First-principles data

Q: What does HSE06 give for orthorhombic PbCuScSe$_{2}$S (Cmcm)?
A: The theoretical direct band gap is 2.19 eV, the theoretical band-gap energy (incl. SOC) is 1.64 eV and the theoretical minimum direct band gap with spin-orbit coupling is 2.05 eV.

Task: estimate the HSE06 result for trigonal Cs$_{2}$PoF$_{6}$ (P$\bar{3}$m1).
Answer: theoretical direct band gap 6.09 eV, theoretical band-gap energy (incl. SOC) 4.87 eV and theoretical minimum direct band gap with spin-orbit coupling 4.93 eV

Task: estimate the HSE06 result for tetragonal NiPdS$_{2}$ (P$\bar{4}$m2).
Answer: theoretical direct band gap 1.44 eV, theoretical band-gap energy (incl. SOC) 1.33 eV and theoretical minimum direct band gap with spin-orbit coupling 1.40 eV

Task: estimate the HSE06 result for monoclinic Rb$_{2}$BaSrBr$_{6}$ (P2$_{1}$/c).
Answer: theoretical direct band gap 5.77 eV, theoretical band-gap energy (incl. SOC) 5.61 eV and theoretical minimum direct band gap with spin-orbit coupling 5.61 eV